Calculated properties

crystal	space group	case	method	remark	result
the reaction IrO(EtCp)* → IrO* + (EtCp)* on Ir(211)	-	-	rev-vdW-DF2	this method puts whole depositions too far uphill	reaction energy E_rxn, non-interacting separate adsorbates -1.00 eV
bare Cu(111) surface	-	band of the wag of CH2 bonded to C and S (mixed with the rock of CH3 bonded to C; one mode per cell) at the reacting site after the step EtSH → SEt* + H* (EtSH dissociates at a bond to H), 0.9 nm² cell	PBEsol	not checked against measurements; the product may have lower forms	IR band intensity per simulation cell (electric field along the surface normal) 7.8 km/mol
titanium mononitride	Fm3̄m, no. 225	freestanding 2.96 nm (100) film, 14 atomic layers	r²SCAN	not checked against measurements	E − E_bulk per atom at 0 K 0.059 eV per atom; excess energy per unit nominal surface area at 0 K 1.47 J m⁻²
Se vacancy near the interface of h-BN on monolayer WSe2	-	1.6 Å into the monolayer WSe2 from interface 2, at a site bonded to 3 W, Fermi level at the VBM of monolayer WSe2, against trigonal Se	r2SCAN+rVV10	one site in one model; includes a wider rearrangement of the stack; not converged with the cell's size; not checked against measurements	E_f (q = -2) 5.94 eV
the asymmetric 56° grain boundary (-1 1 -10)/(1 0 1) in C11b MoSi2	-	-	r²SCAN	-	Vxs/A 0.41 Å; nearest-neighbor Si-Si distance (shortest) 2.27 Å; minimum Si-Mo distance 2.44 Å; nearest-neighbor Mo-Mo distance (shortest) 3.02 Å
melt-quenched amorphous InGaZnO₄ (quench rate 3 K/ps)	-	Zn atom (bonded to 4 O; 2.54 Å from the defect) at interstitial H (charge -1; as a hydroxyl; nearest metals Ga at 2.4 Å, Ga at 2.5 Å, Zn at 2.5 Å, Ga at 2.6 Å and In at 2.7 Å)	HSE06 on r2SCAN geometries	such values missed their lab check; a learned potential made the glass; metals trap two of the electrons, and in HSE06 such forms are almost never as stable as charge +1; includes a lasting rearrangement of the glass	⁶⁷Zn quadrupole coupling constant (C_Q) 15.3 MHz
Lu-substituted polar orthorhombic ZrO₂ with Lu on 6.25% of cation sites and 1.56% of the O sites vacant to compensate it	-	(111) film at 0% biaxial strain, one quasi-random Zr30Lu2O63 cell, single domain, axis 1 the long one and 3 along the polarization as counted from fluorite	r²SCAN	not checked against measurements	stiffness tensor element c11 343 GPa; stiffness tensor element c22 377 GPa; stiffness tensor element c33 378 GPa; stiffness tensor element c23 127 GPa; stiffness tensor element c13 105 GPa; stiffness tensor element c12 137 GPa
bare Pt(111) surface	-	reaction MoCl5 → MoCl4* + Cl* at a full inhibitor layer of (dimethylamino)trimethylsilane (bound by SiMe3(NMe2) → SiC5H14N* + ½ H2; 1.8 per nm²), 1.67 nm² cell, gas at 10 Pa	transition-state theory on optB88-vdW//r2SCAN+rVV10	not checked against measurements; an unconfirmed saddle; its electronic state is in doubt; the inhibitors move aside, over an unknown barrier; the product can fall back, so it assumes a further step that takes 1 s; with estimated vibrations	log10 of the net turnover frequency in s⁻¹ at 250 °C, neglecting competing reactions 0.7; log10 of the net turnover frequency in s⁻¹ at 400 °C, neglecting competing reactions -1.8; log10 of the net turnover frequency in s⁻¹ at 550 °C, neglecting competing reactions -3.9
surface reaction Pt(CH₃)₂(ads) + H(ads) → Pt(CH₃)(ads) + CH₄(ads) on Si-terminated PtSi(011) (lattice parameters b < a < c)	-	-	harmonic transition-state theory on rev-vdW-DF2	this method missed its lab check on barriers; a pose with a barely broken bond is lower; a much lower path may exist	log10 of the forward rate constant in s⁻¹ at 200 °C, per site at unit coverages -0.2; log10 of the forward rate constant in s⁻¹ at 300 °C, per site at unit coverages 2.1; log10 of the forward rate constant in s⁻¹ at 400 °C, per site at unit coverages 3.7
an isolated pair of neutral Ba and Pt atoms	-	lowest electronic state found, head-on collision, by centre-of-mass energy	scalar-relativistic r2SCAN	not checked against measurements; lacks spin-orbit coupling, which matters here	distance of closest approach r0 at E = 1 eV 1.850 Å; distance of closest approach r0 at E = 3 eV 1.798 Å; distance of closest approach r0 at E = 10 eV 1.676 Å; distance of closest approach r0 at E = 30 eV 1.499 Å; distance of closest approach r0 at E = 100 eV 1.257 Å
free-standing rs-AlN(100) (bulk space group Fm-3m, thickness of 5 cation layers)	-	bare	r2SCAN+rVV10	not checked against measurements	⟨q_Bader⟩ of cations in cation layer 1 (surface layer = 1, average of both faces) 2.44 e; ⟨q_Bader⟩ of cations in cation layer 2 (surface layer = 1, average of both faces) 2.47 e; ⟨q_Bader⟩ of cations in cation layer 3 (surface layer = 1, average of both faces) 2.47 e
SiOCH model surface of methylated a-SiO₂ (2.8 Si-CH₃/nm², 1.4 OH/nm²)	-	reaction O-[C3H9Si]* + Ru(EtCp)(dmpd) → O-Ru(EtCp)* + [C3H9Si]dmpd (Ru(EtCp)(dmpd) = (2,4-dimethylpentadienyl)(ethylcyclopentadienyl)ruthenium) at a full inhibitor layer of (dimethylamino)trimethylsilane (bound by SiMe3(NMe2) + H* → SiC3H9* + C2H7N; 0.7 per nm²), 1.45 nm² cell, gas at 10 Pa	transition-state theory on rev-vdW-DF2//r2SCAN+rVV10	not checked against measurements; one patch of a glass that a learned potential made; the slab may have a lower form; with estimated vibrations	log10 of the net turnover frequency in s⁻¹ at 150 °C, neglecting competing reactions -33.1; log10 of the net turnover frequency in s⁻¹ at 250 °C, neglecting competing reactions -27.1; log10 of the net turnover frequency in s⁻¹ at 350 °C, neglecting competing reactions -22.9
clean monoclinic HfO₂(001) slab	-	F atom (bonded to Hf of the surface; accepting an H bond from O) of reacted HF (split into F (on Hf) and H (on O)), coverage 0.95 per nm²	HSE06 ΔSCF on r2SCAN+rVV10 geometries	not checked against measurements; the surface is metastable, as it has a lower form; other products may be lower	F 1s binding energy shift relative to F bonded to H in gas-phase HF -3.88 eV
the reaction H2* → 2 H* on Ru(0001) precovered with 1.9 acac per nm²	-	1.59 nm² cell, acac: acetylacetonate	harmonic transition-state theory on optB88-vdW//rev-vdW-DF2	the same calculation in rev-vdW-DF2 missed its lab check on clean surfaces' barriers; an adsorbed state may be short-lived	log10 of the rate constant of the forward reaction in s⁻¹ at 200 °C 12.5; log10 of the rate constant of the forward reaction in s⁻¹ at 300 °C 12.7; log10 of the rate constant of the forward reaction in s⁻¹ at 400 °C 12.8
tetramethylethylenediamine adsorbed on hydroxylated α-Al2O3(0001), with 15.3 bridging OH per nm²	-	coverage 0.73 per nm², intact	RPBE-D3//r2SCAN+rVV10	not checked against measurements	adsorption energy, defined as E(adsorbate/surface) − E(surface) − E(free adsorbate) -1.15 eV
amorphous In-Ga-Zn oxide (In:Ga:Zn = 2:1:1)	-	In atom (bonded to 5 O; 2.66 Å from the defect) at an O vacancy (charge +2; the missing O was bonded to 4 In; nearest metals In at 2.1 Å, In at 2.5 Å, In at 2.6 Å, In at 2.7 Å and Zn at 3.6 Å)	LAK on r2SCAN geometries	such values missed their lab check, which had only other elements; a learned potential made the glass	C_Q (e²qQ/h) of ¹¹⁵In 329 MHz